Computed values

Compound; Case; Functional; Remark; Result
HCN adsorbed on Al/Ir-terminated IrAl(110) precovered with 15.6 Al per nm²; 1.02 nm² cell; optB88-vdW//rev-vdW-DF2; the same calculation in rev-vdW-DF2 missed its lab check on clean surfaces; "adsorption energy E_ads (negative = bound) -1.82 eV; adsorption energy relative to that on the clean surface (positive = destabilized) -0.74 eV"
H2 adsorbed on Ru/Si-terminated CsCl-type RuSi(110) precovered with 14.4 Si per nm²; 0.97 nm² of surface per periodic cell; r2SCAN+rVV10//rev-vdW-DF2; the same calculation in rev-vdW-DF2 missed its lab check on clean surfaces; adsorption energy E_ads (negative = bound) -0.05 eV
HCl adsorbed on Si-terminated NbSi2(10-12) precovered with 3.9 SiCl per nm²; 1.53 nm² cell; RPBE//rev-vdW-DF2; the same calculation in rev-vdW-DF2 missed its lab check on clean surfaces; "adsorption energy E_ads (negative = bound) 0.07 eV; adsorption energy relative to that on the clean surface (positive = destabilized) 0.05 eV"
CH4 on clean sphalerite-structure ZnS(110); molecular adsorption, coverage 0.82 nm⁻²; rev-vdW-DF2//r2SCAN+rVV10; the same calculation in r2SCAN+rVV10 missed its lab check; adsorption energy (negative if bound) -0.16 eV
Ru(dmpd)2 adsorbed on Ru(0001) precovered with 0.6 dmpd per nm²; 1.59 nm² cell, dmpd: 2,4-dimethylpentadienyl; rev-vdW-DF2; this method missed its lab check on clean surfaces; "adsorption energy E_ads (negative = bound) -1.23 eV; adsorption energy relative to that on the clean surface (positive = destabilized) 0.22 eV"
aniline adsorbed on fluorinated α-Al2O3(0001), with 5.1 terminal F and 5.1 bridging F per nm²; molecular adsorption, coverage 0.73 nm⁻²; HSE06-D3//r2SCAN+rVV10; not checked against measurements; adsorption energy (negative if bound) -1.55 eV
CH3 on NiAl(110), Al/Ni-terminated, precovered with EtCp at 3.0 nm⁻²; 1.64 nm² of surface per periodic cell; RPBE//rev-vdW-DF2; the same calculation in rev-vdW-DF2 missed its lab check on clean surfaces; adsorption energy E_ads (negative = bound) -1.56 eV
CO on Si(111) terminated by one F atom per surface Si atom; molecular adsorption, coverage 0.87 nm⁻²; rev-vdW-DF2//r2SCAN+rVV10; "not checked against measurements; an idealized termination"; adsorption energy (negative if bound) -0.07 eV
Rh(CH2CHCH2)(CO)2 adsorbed on Rh(111) with a precoverage of 7.9 CO nm⁻²; 1.01 nm² of surface per periodic cell; optB88-vdW//rev-vdW-DF2; the same calculation in rev-vdW-DF2 missed its lab check on clean surfaces; "adsorption energy E_ads (negative = bound) -2.20 eV; adsorption energy relative to that on the clean surface (positive = destabilized) 1.05 eV"
SiHCl3 adsorbed on Si-terminated PtSi(011) (axes b < a < c) precovered with 5.1 F per nm²; 1.58 nm² cell; optB88-vdW//rev-vdW-DF2; the same calculation in rev-vdW-DF2 missed its lab check on clean surfaces; "adsorption energy E_ads (negative = bound) -0.48 eV; adsorption energy relative to that on the clean surface (positive = destabilized) 0.01 eV"
CF2 adsorbate on OCH3-modified α-cristobalite SiO2(101) (OCH3: 4.9 nm⁻²); molecular adsorption, coverage 0.61 nm⁻²; HSE06-D3//r2SCAN+rVV10; "not checked against measurements; distant slab atoms move, so it may depend on the cell's size; at best metastable, as a reacted form is lower in r2SCAN+rVV10"; adsorption energy (negative if bound) -0.15 eV
O3 adsorbed on hydroxylated m-ZrO2(001), 7.5 bridging OH nm⁻²; molecular adsorption, coverage 0.93 nm⁻²; r2SCAN+rVV10; not checked against measurements; adsorption energy (negative if bound) -0.64 eV
molybdenum acetylacetonate Mo(acac)3 on molybdenum (110) precovered with boron at 24.0 atoms/nm²; 1.75 nm² cell, acac: acetylacetonate; rev-vdW-DF2; "this method missed its lab check on clean surfaces; the search may have missed a lower arrangement of the layer"; adsorption energy E_ads (negative = bound) -2.24 eV
ZrCp(NMe2)3 adsorbed on W(110), with half a layer of O in threefold hollows (2×1); molecular adsorption, coverage 0.88 nm⁻²; rev-vdW-DF2; "not checked against measurements; at best metastable, as a reacted form is lower in r2SCAN+rVV10"; adsorption energy (negative if bound) -1.46 eV
HBr adsorbed on a hydroxylated MgO(111) surface with a bridging OH density of 13.1 nm⁻²; molecular adsorption, coverage 1.09 nm⁻²; ωB97M-V//r2SCAN+rVV10; "not checked against measurements; at best metastable, as a reacted form is lower in r2SCAN+rVV10"; adsorption energy (negative if bound) -0.20 eV
atomic I adsorbed on Si-terminated C54-TiSi2(111) precovered with 4.4 CH3CH(CH3)O per nm²; 1.36 nm² of surface per periodic cell; RPBE//rev-vdW-DF2; "the same calculation in rev-vdW-DF2 missed its lab check on clean surfaces; the surface itself rearranges; the layer rearranges into a higher form than its reference, and a lower one may exist; the layer has a lower arrangement that the search missed; the search may have missed a lower arrangement of the layer"; "adsorption energy E_ads (negative = bound) -1.00 eV; adsorption energy relative to that on the clean surface (positive = destabilized) 0.96 eV"